{"formula": "threefold As with two Ga and one As neighbour, carrying a dangling bond, near the interface of Al2O3 on As-terminated GaAs(001)", "case": "1.2 Å into the GaAs from interface 1, the upper As-terminated (001) face of GaAs against Al2O3, total charge 0, reaction: among the atoms of As• + HCl, a step that breaks Cl-H and forms As-H", "xc": "r2SCAN+rVV10", "remark": "one path at one site in one model; a more direct path may be much lower; not checked against measurements", "forward barrier height [eV]": 0.05, "reverse reaction barrier [eV]": 1.78}
{"formula": "O vacancy near the amorphous SiO2/β-Ga2O3(-201) interface", "case": "5.1 Å into the amorphous SiO2 from interface 1, total charge 0, reaction: Si-Si + HF → Si-F + H-Si", "xc": "DFT (r2SCAN)", "remark": "one path at one site in one model; an end point may not be fully relaxed; not checked against measurements", "forward barrier height [eV]": 1.31, "reverse reaction barrier [eV]": 2.97, "energy of reaction (final minus initial state) [eV]": -1.65}
{"formula": "an O vacancy near the interface of orthorhombic Hf0.5Zr0.5O2(100) on amorphous Al2O3", "case": "1.3 Å into the amorphous Al2O3 from interface 1, total charge +1, reaction: H in the O vacancy → the vacancy + H on a nearby anion", "xc": "hybrid DFT (HSE06)", "remark": "one path at one site in one model; not checked against measurements", "forward barrier height [eV]": 2.28, "reverse reaction barrier [eV]": 0.09, "energy of reaction (final minus initial state) [eV]": 2.18}
{"formula": "oxygen vacancy near the interface between a HfO2/SiO2 stack and Si0.5Ge0.5(001) strained to the silicon lattice", "case": "0.3 Å into the Si0.5Ge0.5 from interface 1, the upper (001) face of Si0.5Ge0.5 against SiO2, total charge 0, reaction: Si-Si + H2O → Si-OH + H-Si", "xc": "RPBE", "remark": "one path at one site in one model; not checked against measurements", "forward barrier height [eV]": 3.07, "reverse reaction barrier [eV]": 1.39, "energy of reaction (final minus initial state) [eV]": 1.68}
{"formula": "a Ge dangling bond (backed by two Si and one Ge) near the interface of SiO2 on relaxed Si0.5Ge0.5(001)", "case": "1.4 Å into the Si0.5Ge0.5 from interface 1, total charge 0, reaction: Ge-F + H2O → Ge-OH + HF", "xc": "RPBE", "remark": "one path at one site in one model; not checked against measurements", "forward barrier height [eV]": 0.90, "reverse reaction barrier [eV]": 0.66, "energy of reaction (final minus initial state) [eV]": 0.25}
{"formula": "O vacancy near the amorphous La2O3/amorphous SiO2 interface", "case": "1.5 Å into the amorphous La2O3 from interface 2, total charge +1, reaction: H in the O vacancy → the vacancy + H on a nearby anion", "xc": "HISS", "remark": "one path at one site in one model; a lower spin state wasn't relaxed; not checked against measurements", "forward barrier height [eV]": 2.77, "reverse reaction barrier [eV]": 0.73, "energy of reaction (final minus initial state) [eV]": 2.04}
{"formula": "an O vacancy near the interface of amorphous Al2O3 on amorphous SiO2", "case": "0.5 Å into the amorphous SiO2 from interface 1, total charge 0, reaction: the O vacancy + H2 → 2 H on its cations", "xc": "DFT (r2SCAN)", "remark": "one path at one site in one model; not checked against measurements", "forward barrier height [eV]": 2.39, "reverse reaction barrier [eV]": 2.74, "energy of reaction (final minus initial state) [eV]": -0.35}
{"formula": "Si dangling bond back-bonded to three Si atoms near the SiO2/Si(001) interface", "case": "0.7 Å into the Si from interface 2, total charge 0, reaction: Si-H → bare Si + H in a nearby bond", "xc": "hybrid DFT (HSE06)", "remark": "one path at one site in one model; this method missed its lab check", "forward barrier height [eV]": 2.33}